First-principles data

crystal; symmetry; system; method; remark; result
Pb₃Sn₃S₂Se₄; P3̄m1; (101̄0) surface plane, 7.3 Å thick; r2SCAN+rVV10; -; E_vac − E_VBM 5.08 eV
Ta₆Ir₅Ru₃Al₂; I4mm; -; optB86b-vdW; doubtful: it includes the strain energy of another functional's geometry; enthalpy of formation -0.59 eV/atom
V2ReMoS8; Pmm2; neutral O interstitial, 24-atom cell; r2SCAN+rVV10; -; D(E) averaged from about 0.4 eV below to about 0.4 eV above EF 0.310 states/eV per atom
Cs2InF5; P4/mmm; neutral In vacancy, 32-atom cell; HSE; -; "calculated largest energy gap near the Fermi level 4.742 eV; calculated HOMO-LUMO energy gap ΔEHL 1.117 eV; net μ_spin per cell 3 μB; largest atomic spin magnetic moment 0.744 μB"
Sr₃Gd₄O₉; R3; neutral vacancy on the Gd sublattice (VGd) (site 2 of 4), 32-site supercell, all Δμ = 0 relative to the elemental phases; GGA-PBEsol; -; defect formation energy 10.67 eV
SrLiCuO₂; P4̄m2; -; HSE; -; calculated band-gap energy 3.29 eV
Cu₄Al₂InGaO₈; C2/m; -; HSE; -; enthalpy of formation -1.71 eV/atom
RuNiCu₉Al; P3m1; neutral vacancy on the Cu sublattice (VCu) (next to 8 Cu), 36-site supercell, all Δμ = 0 relative to the elemental phases; r²SCAN; -; defect formation energy 1.03 eV